An O atom (bonded to 2 In and 1 Zn; to 2 In and 2 Zn without the defect; 2.70 Å from the defect) at an O vacancy holding one H (charge -1; as H on metal; the missing O was bonded to 1 In, 1 Ga and 2 Zn; nearest metals Zn at 1.9 Å, Zn at 2.1 Å, In at 2.7 Å, Ga at 2.7 Å and Zn at 3.1 Å) in non-crystalline InGaZnO4 was studied in r2SCAN (remark: not checked against measurements; a learned potential made the glass; metals trap two of the electrons, and in HSE06 such forms are almost never as stable as charge +1; without the cell's charged background, about 0.2 eV higher per unit of positive charge; with the core hole its sign may differ), where its O 1s BE shift (initial state only) vs. mean O BE of the defect-free film equals -0.76 eV and its initial-state ΔBE(O 1s) vs. the same atom without the defect equals -0.42 eV.